reaction SiF3-H + OH⁻ in water with N(CH3)4⁺, breaking the Si-H bond, 3 extra explicit H2O, [preassociated etchant] = 1 M, associative mechanism by ωB97M-V/C-PCM//B3LYP-D4 (remark: this method missed its lab check) → free energy of intermediate 1 (adduct) at 25 °C with respect to the separated reactants -96.7 kJ/mol, relative free energy at 25 °C of the adduct formed as the second intermediate, with the sum of the isolated reactants set to zero -60.2 kJ/mol, Gibbs energy of the third transition state relative to the separated reactants (Si-H breaks and 3 H transfers, 25 °C) 13.5 kJ/mol, G(product complex) − G(separated reactants) at 25 °C -173.8 kJ/mol
Si-C bond scission of SiF3-CH2Cl by water in aqueous solution (cluster model of an as-made or plasma-exposed low-k film), microsolvated by 3 additional waters, in pure water, associative channel by DLPNO-CCSD(T)/CBS//B3LYP-D4 plus ωB97M-V/SMD solvation (remark: this method missed its lab check) → free energy of intermediate 1 (adduct) at 25 °C with respect to the separated reactants 20.1 kJ/mol, relative free energy at 25 °C of the adduct formed as the second intermediate, with the sum of the isolated reactants set to zero 26.9 kJ/mol, TS3 Gibbs energy relative to the separated reactants at 25 °C (Si-C breaks, H transfers) 148.8 kJ/mol, G(product complex) − G(separated reactants) at 25 °C -85.4 kJ/mol
the aqueous oxidation of the Si-H bond of SiF3-H by ClO⁻, 3 further explicit waters, etchant at 1 mol/L, multistep oxidation by ωB97M-V/SMD//B3LYP-D4 (remark: this method missed its lab check) → free energy of intermediate 1 (adduct) at 25 °C with respect to the separated reactants -25.3 kJ/mol, ΔG_TS2 relative to the free reactants (Si-O bond forming, T = 25 °C) -12.2 kJ/mol, relative free energy at 25 °C of the adduct formed as the second intermediate, with the sum of the isolated reactants set to zero -14.3 kJ/mol, Gibbs energy of the third transition state relative to the separated reactants (H-O forms, Si-H breaks and O-Cl breaks, 25 °C) 38.0 kJ/mol, G(product complex) − G(separated reactants) at 25 °C -414.1 kJ/mol
aqueous cleavage of the Si-O bond of Si(OH)2-O in the ring Si(OH)2O(Si(OH)2O) (a cluster model of strained SiO2) by H3PO4, with 3 extra explicit water molecules and 1 M etchant, via an associative route by LC-ωPBE-D3(BJ)/SMD//B3LYP-D4 (remark: this method missed its lab check) → free energy of intermediate 1 (adduct) at 25 °C with respect to the separated reactants -4.4 kJ/mol, G(product complex) − G(separated reactants) at 25 °C -77.9 kJ/mol